DFT results

## niobium silicide NbSi2 (P3_212), neutral antisite Si on the Nb sublattice, 27-atom cell, Nb-rich
RPBE results
remark: doubtful: it includes the strain energy of another functional's geometry
E_f: 5.10 eV

## ordered HfSn0.25Ge0.25Si0.5O4 (P-4m2), neutral antisite Sn on the Hf sublattice (site 3 of 3), 24-atom cell, from the pure elements
TPSS results
remark: doubtful: it includes the strain energy of another functional's geometry
E_f: 6.25 eV